Within PBEsol (partly with r2SCAN force constants) + T-matrix and Boltzmann transport, a gadolinium dopant on a silicon site (Gd(Si)) in 4H-carborundum (4H polytype, quasi-cubic (k) Si site, charge -1, no free-carrier scattering, 1e20 defects/cm³) (remark: the same calculation in r2SCAN missed its lab check on dopants that give free carriers; from a small supercell, whose images affect the defect strongly) is found to have an average inverse relaxation time for phonon-defect scattering at 2 THz (mass term only) of 2.6 ns⁻¹, an average inverse relaxation time for phonon-defect scattering at 3 THz (mass term only) of 28 ns⁻¹, an average inverse relaxation time for phonon-defect scattering at 4 THz (mass term only) of 370 ns⁻¹, an average inverse relaxation time for phonon-defect scattering at 6 THz (mass term only) of 140 ns⁻¹, an average inverse relaxation time for phonon-defect scattering at 8 THz (mass term only) of 61 ns⁻¹ and an average inverse relaxation time for phonon-defect scattering at 12 THz (mass term only) of 67 ns⁻¹. A boron dopant on a gallium site (B(Ga)) in corundum-type gallia (neutral, B relaxed off the site, 1e20 defects/cm³) was studied in HSE06 (partly with r2SCAN force constants) + T-matrix and Boltzmann transport (remark: the same calculation in r2SCAN missed its lab check; the change in the bonds probably reaches beyond the atoms calculated), where its average inverse relaxation time for phonon-defect scattering at 1.5 THz (mass term only) equals 0.16 ns⁻¹, its average inverse relaxation time for phonon-defect scattering at 2 THz (mass term only) equals 0.51 ns⁻¹, its average inverse relaxation time for phonon-defect scattering at 3 THz (mass term only) equals 2.7 ns⁻¹, its average inverse relaxation time for phonon-defect scattering at 4 THz (mass term only) equals 12 ns⁻¹, its average inverse relaxation time for phonon-defect scattering at 6 THz (mass term only) equals 49 ns⁻¹ and its average inverse relaxation time for phonon-defect scattering at 8 THz (mass term only) equals 57 ns⁻¹.